- tellurium diffusion along the Σ11 (113)[1-10] symmetric tilt grain boundary in face-centered cubic rhodium: RPBE (remark: the same calculation in r2SCAN missed its lab check) segregation energy from its most stable site in bulk Rh (negative if bound) -0.45 eV
- the reaction SiI2* → SiI* + I* on Si-terminated hexagonal MoSi2(10-11): optB88-vdW//rev-vdW-DF2 (remark: the same calculation in rev-vdW-DF2 missed its lab check; the surface itself rearranges) activation barrier from the adsorbed reactant 0.18 eV
- H–Si(100)(2×1) with one Si–H bond per dimer atom, band of the symmetric C-H stretch of CH3 bonded to O (2 modes per cell) at the reacting site after the step Si-H* + SiPh(OMe)3 → Si-SiPh(OMe)2* + MeOH, 1.2 nm² cell: rev-vdW-DF2 (remark: not checked against measurements; the product may have lower forms) infrared intensity (per cell, field normal to the surface) 24 km/mol
- amorphous In-Ga oxide (In:Ga = 1:1), In atom (bonded to 5 O; 3.50 Å from the defect) at an O vacancy with one H 2.1 Å away (charge -1; as H on metal; the missing O was bonded to 1 In and 2 Ga; the metals nearest to the vacant site are Ga at 1.4 Å, In at 1.7 Å, Ga at 2.5 Å, Ga at 3.4 Å and Ga at 3.4 Å): HSE06 on r2SCAN geometries (remark: such values missed their lab check, which had only other elements; a learned potential made the glass; the structure isn't a minimum in HSE06; metals trap two of the electrons, and in HSE06 such forms are almost never as stable as charge +1) quadrupole coupling C_Q of ¹¹⁵In 127 MHz
- amorphous Ga-Zn oxide (Ga:Zn = 5:1), O atom (bonded to 3 Ga; 4.00 Å from the defect) at interstitial H (charge -1; as a hydroxyl; nearest metals Zn at 2.3 Å, Ga at 2.3 Å, Ga at 2.4 Å, Ga at 2.7 Å and Ga at 3.0 Å): r²SCAN (remark: not checked against measurements; a learned potential made the glass; metals trap two of the electrons; includes a lasting rearrangement of the glass; without the cell's charged background, about 0.2 eV higher per unit of positive charge; with the core hole its sign may differ) initial-state O 1s binding-energy shift (relative to its element's mean in the defect-free film) -0.09 eV, initial-state O 1s binding-energy shift (relative to the same atom without the defect) -0.02 eV
- yttrium and chlorine co-doped monoclinic ZrO2 (P21/c) with cation-site and anion-site dopant fractions of 6.25% and 3.12% respectively, stress-free, one quasi-random Zr30Y2O62Cl2 cell: GGA-PBEsol (remark: not checked against measurements) mean optical permittivity 5.33
- rhodium silicide in Pnma, #62, La diffusion via vacancies, on Si's site, paired with a vacancy of Si, axes b < a < c: r²SCAN (remark: not checked against measurements; may not be converged with the cell's size; the host rearranges differently round the pair and the lone vacancy) solute-vacancy binding energy (positive if they attract) 2.04 eV
- Li-P co-doped wurtzite AlN with 16.7% Li and 16.7% P on the cation sites, stress-free, one quasi-random Al32Li8P8N48 cell, uniform polarization reversal through the layered hexagonal structure: DFT-LDA (remark: the same calculation in r2SCAN+rVV10 missed its lab check; real films switch at far lower fields) intrinsic coercive field from the path's steepest slope (forward) 18.6 MV/cm, intrinsic coercive field from the path's steepest slope (backward) 21.9 MV/cm
- amorphous In-Ga-Zn-O (In:Ga:Zn = 10:1:1), O atom (bonded to 3 In; 3.64 Å from the defect) at interstitial H (charge -1; as H on metal; nearest metals Zn at 1.9 Å, Ga at 2.0 Å, In at 2.1 Å, In at 3.1 Å and In at 3.1 Å): r²SCAN (remark: not checked against measurements; a learned potential made the glass; usually not the lowest form at this charge; without the cell's charged background, about 0.2 eV higher per unit of positive charge; with the core hole its sign may differ) initial-state O 1s binding-energy shift (relative to its element's mean in the defect-free film) -0.48 eV, initial-state O 1s binding-energy shift (relative to the same atom without the defect) -0.03 eV
- palladium monosilicide in Pnma, #62, unsupported Ø 0.97 nm nanowire with [100] axial orientation, made, 28 atoms per repeat, as Pd14Si14, 300 K, current along the wire: PBEsol + non-self-consistent spin-orbit coupling on rescaled r2SCAN geometries (remark: not checked against measurements; partly reconstructed from the ideal cut) ballistic conductance 3.09 G₀, ballistic conductance per cross-sectional area 0.327 ×10¹⁵ S/m², ratio to the bulk's ballistic conductance per area 0.544, ratio to the bulk's conductivity (at the same constant relaxation time) 0.385
- Ca adatom on a free-standing 1H-WSe2 monolayer containing a single top-layer Se vacancy, where it lands from below: r2SCAN+rVV10 Bader charge of Ca 1.46 e, Hirshfeld moment of Ca 0.00 μB, net spin moment 0.0 μB, shortest Ca-Se distance 2.69 Å, shortest Ca-W distance 3.51 Å
- bare AlN(10-10), ordered monolayer of the alcohol C10H5F17O (R-OH → RO* + H*, R = 1H,1H,2H,2H-perfluorodecyl, H* on a surface anion), 2.59 molecules per nm², 2 per cell: r2SCAN+rVV10 on rev-vdW-DF2 geometries (remark: this kind of calculation missed its lab check; such changes were mostly too negative) change in work function on coating (the step in the vacuum level, with no band bending) -0.62 eV
- Al(CH3)2Cl* → Al(CH3)2* + Cl* on F-precovered, Al-terminated Al3Ta(110) (15.1 F/nm²), 1.4 nm² cell: r2SCAN+rVV10//rev-vdW-DF2 (remark: the same calculation in rev-vdW-DF2 missed its lab check on clean surfaces' barriers; the layer has a lower arrangement that the search missed; the surface itself rearranges; counts from the reactant's rearranged layer; the search may have missed a lower arrangement of the layer; may include a further rebuilding of the surface; it binds differently on the clean surface; the clean surface's value is doubtful) energy of the transition state less that on the clean surface, both relative to the gas -0.89 eV
- AbA BcB-stacked Janus bilayer WSSe (Se-W-S/S-W-Se), at +4% biaxial strain, sites lettered from the bottom, anions in capitals: rev-vdW-DF2 with spin-orbit coupling (remark: not checked against measurements) calculated band gap 0.35 eV
- ferroelectric orthorhombic hafnium oxide, Sc-N pair (Sc_Hf–N_O), in its lowest form at each charge: HSE (remark: not checked against measurements) relaxation volume (charge +1, Fermi level at the valence band top) 4.5 Å³, relaxation volume (charge +1, Fermi level at the conduction band bottom) 5.9 Å³
- InAlP2 (P-4m2) with C on 12.5% of the In sites (1.4×10²¹ cm⁻³), ordered alloy, periodic array of neutral dopants, at the undoped r2SCAN lattice, site symmetry m, no spin-orbit coupling: r²SCAN (remark: not checked against measurements; another form is close in energy, and other methods may prefer it) calculated mean energy of the minority-spin C p level in the gap (above the valence band edge) 1.39 eV, calculated bottom of the minority-spin C p level in the gap (above the valence band edge) 1.17 eV, calculated top of the minority-spin C p level in the gap (above the valence band edge) 1.50 eV, filling of the minority-spin C p level in the gap 0.0 %, share on C of the minority-spin C p level in the gap 32 %